Simulation summary

compound & space group & theory & remark & calculated electronic band gap [eV] \\
\hline
La2Cu2Al3 & C2/m & r2SCAN & - & 0.0 \\
monoclinic V$_{2}$Rb$_{2}$Cs$_{2}$O$_{7}$ & C2/m & r2SCAN & - & 3.9 \\
monoclinic NdK$_{2}$P$_{5}$O$_{15}$ & Cc & HSE06 & 4f levels left out & 7.2 \\
hexagonal GaMgCe & P$\bar{6}$2m & r2SCAN & - & 0.0 \\
hexagonal V$_{3}$Bi$_{2}$S$_{6}$ & P6$_{3}$/mcm & HSE06 & - & 0.0 \\
Mn2S3 & C2/m & HSE06 & - & 0.0 \\
triclinic PrRbHP$_{3}$O$_{10}$ & P$\bar{1}$ & r2SCAN & 4f levels left out & 6.2 \\
monoclinic Ga$_{2}$MgSr$_{2}$As$_{4}$ & C2/m & HSE06 & - & 0.3 \\